Calculated properties

With r2SCAN, we obtain for a neutral Cl vacancy in Fr2MoCl6 in Fm-3m, cubic (36-atom cell) (remark: doubtful: the cells may differ in a second way, such as a distortion that only some of them made, so their differences needn't come from the stated change) an electronic DOS in a window of about ±0.4 eV centered on the Fermi energy of 0.328 states/eV per atom.
With r2SCAN, we obtain for RhCo3Ni2Al6 in Fmmm, orthorhombic an electronic DOS in a window of about ±0.4 eV centered on the Fermi energy of 0.272 states/eV per atom, a spin polarization around the Fermi energy of 19.02 % and a maximum atom-resolved spin moment of 1.116 μ_B.
With r2SCAN, we obtain for NbRh3 in Pm-3m an electronic DOS in a window of about ±0.4 eV centered on the Fermi energy of 0.582 states/eV per atom.
Calculations on Fe2Pt3Cu in P4/mmm with r2SCAN yield an electronic DOS in a window of about ±0.4 eV centered on the Fermi energy of 0.595 states/eV per atom, a spin polarization around the Fermi energy of -43.00 % and a maximum atom-resolved spin moment of 3.217 μ_B.
With r²SCAN+SOC, we obtain for an In dopant on a Sn site in NiCuSn2 in P-3m1, trigonal (1 in 18) an electronic DOS in a window of about ±0.4 eV centered on the Fermi energy of 0.391 states/eV per atom.
With r²SCAN+SOC, we obtain for CaIn2SnTe4 in P2/m, monoclinic an electronic DOS in a window of about ±0.4 eV centered on the Fermi energy of 0.420 states/eV per atom.
With HSE06, we obtain for YRh2As2 in P4/nmm, tetragonal an electronic DOS in a window of about ±0.4 eV centered on the Fermi energy of 0.414 states/eV per atom.
With vdW-DF-C09, we obtain for Y3PdNiCuAl3 in P3, trigonal an electronic DOS in a window of about ±0.4 eV centered on the Fermi energy of 0.706 states/eV per atom.
Calculations on a Re dopant on a Mo site in VMoSb4 in Cm, monoclinic (1 in 6) with optB88-vdW yield an electronic DOS in a window of about ±0.4 eV centered on the Fermi energy of 0.564 states/eV per atom.
Calculations on a Bi dopant on an Al site (next to 5 Al and 6 Cu) in η2-AlCu (1 in 15) with mBEEF yield an electronic DOS in a window of about ±0.4 eV centered on the Fermi energy of 0.241 states/eV per atom.
Calculations on a La dopant on a Sr site in Sr2Pt3AgAl4 in P-4m2, tetragonal (1 in 8) with SOGGA yield an electronic DOS in a window of about ±0.4 eV centered on the Fermi energy of 0.572 states/eV per atom.
With TM, we obtain for Y2Pd6Sb3 in P31m an electronic DOS in a window of about ±0.4 eV centered on the Fermi energy of 0.457 states/eV per atom.